DFT results

We ran r²SCAN on Ti substituting for Si at the coincidence interface of C54 TiSi2(001) with bcc Ta(110) (one antisite atom per 1.18 nm², matched at 6:15 surface cells, rotated by 10.7°, Ta strained by 1.6% and 0.2%, with a the shortest axis and c the longest) (remark: not checked against measurements; an idealized interface, with no sites tried inside the Ta; the conductor would break within itself first) and found that its free-surface segregation energy from a substitutional site in bulk TiSi2 (negative if bound) (antisite atom on the Ta fracture surface) is 0.80 eV.

We ran r²SCAN on B substituting for Si at the coincidence interface of C54 TiSi2(001) with Ti-terminated TiN(111) (one solute atom per 1.38 nm², matched at 7:19 surface cells, rotated by 4.2°, TiN strained by -3.1% and -3.6%, with a the shortest axis and c the longest) (remark: not checked against measurements; an idealized interface, with no sites tried inside the TiN; the host has moments that may be an artifact; the interface was relaxed in a higher electronic state; the conductor would break within itself first) and found that its fracture-surface segregation energy of a substitutional solute relative to bulk TiSi2, solute on the TiSi2 side (negative if bound) is -2.00 eV.

When B substituting for Si at the coincidence interface of C54 TiSi2(001) with Ta-terminated WC-type TaN(0001) (one solute atom per 1.38 nm², matched at 7:19 surface cells, rotated by 4.2°, TaN strained by -1.2% and -1.8%, with a the shortest axis and c the longest) is calculated with r²SCAN (remark: not checked against measurements; an idealized interface, with no sites tried inside the TaN; the host has moments that may be an artifact; the conductor would break within itself first), the energy of segregation to the TaN free surface created by fracture, from a substitutional site in bulk TiSi2 (negative if exothermic) is -0.98 eV.

We ran r2SCAN+rVV10 on Ti substituting for Si at the coincidence interface of C54 TiSi2(001) with two sheets of graphene (one antisite atom per 0.59 nm², matched at 1:4 surface cells, rotated by 0.1°, graphene strained by -2.8% and -3.4%, with a the shortest axis and c the longest) (remark: not checked against measurements; an idealized interface, with no sites tried inside the graphene) and found that its antisite segregation energy to the free TiSi2 fracture surface relative to a substitutional site in bulk TiSi2 (negative if bound) is -1.97 eV.